Calculated properties

When a 2D sheet of alpha-tin(II) selenide (Pnma) (N = 2 layers) is calculated with rev-vdW-DF2 (remark: doubtful), the cleaving energy is 0.48 J/m^2.
We ran PBE+D3(BJ) on a 2D sheet of monoclinic VSnSe₄ (P2/m) (1L) and found that its cleaving energy is 0.47 J/m^2.
We ran r2SCAN+D3(BJ) on a 2D sheet of orthorhombic titanium(III) oxide chloride (TiOCl) (Pmmn) (1L) and found that its cleaving energy is 0.29 J/m^2.
We ran r2SCAN+D3(BJ) on a 2D sheet of monoclinic Hf₂TiS₆ (C2/m) (N = 2 layers) and found that its cleaving energy is 0.37 J/m^2.
When a 2D sheet of monoclinic In₂TeSe (Cm) (N = 2 layers) is calculated with PBE+D3(BJ), the cleaving energy is 0.31 J/m^2.
We ran PBE+D3(BJ) on a 2D sheet of rhombohedral InGaSeTe (R3m) (N = 4 layers) and found that its cleaving energy is 0.34 J/m^2.
When a 2D sheet of orthorhombic Sb₂AsClBr₂ (Pmn2₁) (1L) is calculated with PBE+D3(BJ) (remark: doubtful: the cell's symmetry or starting geometry may have kept it from a lower structure), the cleaving energy is 0.37 J/m^2.
We ran DFT (LDA) on a sheet of WS2 (P63/mmc) (3 layers) and found that its cleaving energy is 0.20 J/m^2.
We ran PBE+D3(BJ) on a 2D sheet of monoclinic Zr₂SnPtS₈ (C2/m) (N = 2 layers) and found that its cleaving energy is 0.35 J/m^2.
We ran PBE+D3(BJ) on a 2D sheet of 2H-WSSe (P6₃mc) (1L) and found that its cleaving energy is 0.59 J/m^2.
When a 2D sheet of hexagonal boron nitride (BN) (P6̄m2) (1L) is calculated with DFT (LDA), the cleaving energy is 0.16 J/m^2.
When a 2D sheet of CdI2-type hafnium disulphide (N = 2 layers) is calculated with PET-OMAD-S+D3(BJ) (machine-learned potential), the cleaving energy is 0.69 J/m^2.
When a 2D sheet of monoclinic NbMoS₄ (Cm) (1L) is calculated with rVV10, the cleaving energy is 0.50 J/m^2.
We ran PBE+D3(BJ) on a 2D sheet of orthorhombic diarsenic trioxide (As₂O₃) (Fdd2) (N = 2 layers) and found that its cleaving energy is 0.22 J/m^2.
When a 2D sheet of orthorhombic MoSeTe (Pmma) (1L) is calculated with PBE+D3(BJ), the cleaving energy is 0.57 J/m^2.
We ran optB88-vdW on a sheet of YCI (C2/m) (2 layers) and found that its cleaving energy is 0.33 J/m^2.
We ran PBE+D3(BJ) on a 2D sheet of monoclinic Hf₂ZrSe₅Te (Cm) (1L) and found that its cleaving energy is 0.43 J/m^2.
We ran rev-vdW-DF2 on a 2D sheet of trigonal cobalt dichloride (CoCl₂) (P3̄m1) (1L) and found that its cleaving energy is 0.24 J/m^2.
When a sheet of TaS2 (R-3m) (4 layers) is calculated with PBE+D3(BJ), the cleaving energy is 0.61 J/m^2.
We ran PBE+D4 on a 2D sheet of rhombohedral Bi₂Te₂Se (R3̄m) (1L) and found that its cleaving energy is 0.42 J/m^2.
When a 2D sheet of monoclinic Hf₂ZrS₃Se₃ (Cm) (N = 2 layers) is calculated with PBE+D3(BJ), the cleaving energy is 0.43 J/m^2.
We ran rev-vdW-DF2 on a 2D sheet of graphite (carbon) (P6₃/mmc) (N = 4 layers) and found that its cleaving energy is 0.40 J/m^2.
We ran SevenNet-0+D3(BJ) (machine-learned potential) on a 2D sheet of hexagonal Ga₂SeS (P6₃mc) (N = 2 layers) and found that its cleaving energy is 0.31 J/m^2.
When a 2D sheet of 1T-SnSSe (N = 3 layers) is calculated with LDA (VWN) (remark: doubtful: it includes the strain energy of another functional's geometry), the cleaving energy is 0.21 J/m^2.